DFT results

With HSE06, we obtain for ordered Ca$_2$NBr$_{0.5}$I$_{0.5}$ [No. 166] a lattice constant a of 3.751 Å, a c-axis length of 42.55 Å, a ρ of 3.796 g cm⁻³, a mean NN distance of 2.655 Å and a closest atom–atom distance of 2.476 Å.

Calculations on SnSi$_5$C$_3$Ge$_3$ [No. 25] with r2SCAN yield a lattice constant a of 3.554 Å, a b of 3.560 Å and a c-axis length of 15.39 Å.

Calculations on the $\mathrm{P_{O}}$ defect (2-fold site) in hexagonal KLiSO$_4$ (1-in-24 replacement) with r2SCAN yield a lattice constant a of 5.186 Å, a c-axis length of 8.997 Å, an average distance from the dopant site to its nearest neighbor of 2.057 Å and a volume change per atom of 6.398 %.

Calculations on the $\mathrm{Pb_{Pt}}$ defect (next to 4 Mn, 6 Ni and 2 Pt) in MnFePt$_2$Ni$_4$ [No. 25] (1-in-8 replacement) with r2SCAN yield a lattice constant a of 3.702 Å, a b of 3.743 Å, a c-axis length of 7.297 Å, an average distance from the dopant site to its 12 nearest neighbors of 2.745 Å and a volume change per atom of 2.023 %.

With r2SCAN, we obtain for Ti$_4$C$_3$Bi [No. 166] a lattice constant a of 3.175 Å, a c-axis length of 35.99 Å, a ρ of 6.923 g cm⁻³, a mean NN distance of 2.237 Å and a closest atom–atom distance of 2.069 Å.

Calculations on KC$_2$N$_2$Br [No. 12] with r2SCAN yield a lattice constant a of 7.170 Å, a b of 4.429 Å, a c-axis length of 8.848 Å, a ρ of 2.024 g cm⁻³, a mean NN distance of 1.602 Å and a mean Br–neighbor distance (2 nearest neighbors) of 2.104 Å.

With HSE06, we obtain for TlCoBiCl6 [P312] a lattice constant a of 6.785 Å, a c-axis length of 7.132 Å, a ρ of 4.000 g cm⁻³, a mean NN distance of 2.593 Å and a closest atom–atom distance of 2.477 Å.

Calculations on Hg substituting for In (site 1 of 2) in In3AlP2As2 [Amm2] (16.7% Hg) with r2SCAN yield a lattice constant a of 4.106 Å, a b of 8.355 Å, a c-axis length of 11.89 Å, an average distance from the dopant site to its 4 nearest neighbors of 2.587 Å and a volume change per atom of -0.437 %.

Calculations on Ta5Nb3C2N2 [P3m1] with r2SCAN yield a lattice constant a of 3.112 Å and a c-axis length of 19.59 Å.

Calculations on Pt2Co2SiGe [P4mm] with r2SCAN yield a lattice constant a of 3.592 Å and a c-axis length of 6.124 Å.

With HSE06, we obtain for Cd substituting for Mg in MgAl2O4 [Cmcm] (1 in 6) a lattice constant a of 2.794 Å, a b of 9.213 Å, a c-axis length of 9.422 Å, an average distance from the dopant site to its 6 nearest neighbors of 2.237 Å and a volume change per atom of 2.059 %.

With r²SCAN+rVV10, we obtain for ordered SnS$_{0.75}$Se$_{0.75}$Te$_{0.5}$ [No. 6] a lattice constant a of 6.624 Å, a b of 3.825 Å, a c-axis length of 12.61 Å, a ρ of 5.527 g cm⁻³, a mean NN distance of 2.690 Å and a β (conventional cell) of 90.30 degrees.

With r²SCAN+D3(BJ), we obtain for SiS$_2$ [No. 14] a lattice constant a of 6.193 Å, a b of 7.800 Å and a c-axis length of 5.842 Å.

Calculations on Bi substituting for S in 1T-NbS2 [P-3m1] (1 in 18) with r²SCAN+D3(BJ) yield a lattice constant a of 3.370 Å, a c-axis length of 6.011 Å, an average distance from the dopant site to its 3 nearest neighbors of 2.972 Å and a volume change per atom of 2.234 %.

Calculations on HfTa$_4$Nb$_2$C$_7$ [No. 12] with r2SCAN yield a lattice constant a of 13.85 Å, a b of 3.173 Å and a c-axis length of 7.783 Å.

With r2SCAN, we obtain for Br substituting for S (site 1 of 2) in Cs2Ni3S4 [P63/mmc] (1 in 16) a lattice constant a of 5.869 Å, a c-axis length of 15.25 Å, an average distance from the dopant site to its 3 nearest neighbors of 2.609 Å and a volume change per atom of 0.715 %.

With r2SCAN, we obtain for Co4Cu [I4/mmm] a lattice constant a of 2.494 Å and a c-axis length of 17.67 Å.

With HSE06, we obtain for RaBiO2I [Cmcm] a lattice constant a of 6.206 Å, a b of 14.86 Å and a c-axis length of 5.866 Å.

Calculations on Ti$_6$MoCo$_5$ [No. 65] with r2SCAN yield a lattice constant a of 4.209 Å, a b of 12.62 Å, a c-axis length of 6.003 Å, a ρ of 7.058 g cm⁻³, a mean NN distance of 2.551 Å and a closest atom–atom distance of 2.533 Å.

Calculations on S substituting for P (site 1 of 2) in In3PAs2 [Pm] (1 in 4) with r2SCAN yield a lattice constant a of 7.447 Å, a b of 4.299 Å, a c-axis length of 10.48 Å, an average distance from the dopant site to its 4 nearest neighbors of 2.664 Å and a volume change per atom of 1.480 %.

Calculations on the $\mathrm{Na_{Sr}}$ defect in SrGaSi [No. 109] (1-in-10 replacement) with r2SCAN yield a lattice constant a of 4.379 Å, a c-axis length of 14.64 Å, an average distance from the dopant site to its 12 nearest neighbors of 3.296 Å and a volume change per atom of -0.852 %.

Calculations on ordered Cd$_{0.75}$Hg$_{0.25}$Se$_{0.25}$Te$_{0.75}$ [No. 8] with HSE06 yield a lattice constant a of 15.15 Å, a b of 4.578 Å, a c-axis length of 7.906 Å, a ρ of 6.149 g cm⁻³, a mean NN distance of 2.752 Å and a β (conventional cell) of 100.2 degrees.

With r²SCAN+rVV10, we obtain for Ag substituting for Ge in GeSb4S7 [P-3m1] (1 in 4) a lattice constant a of 3.880 Å, a c-axis length of 21.46 Å, an average distance from the dopant site to its 6 nearest neighbors of 2.737 Å and a volume change per atom of -0.681 %.

With r2SCAN, we obtain for the $\mathrm{Ag_{W}}$ defect in CrB-type WB (1-in-14 replacement) a lattice constant a of 3.188 Å, a b of 8.479 Å, a c-axis length of 3.087 Å, an average distance from the dopant site to its 7 nearest neighbors of 2.422 Å and a volume change per atom of 0.838 %.